Computed values

MACE-MPA-0 (machine-learned potential) predicts that the (11-20) surface of Mg3ZnO4 (space group P3m1, no. 156) (4.9 Å slab) has a surface energy γ of 1.26 J/m².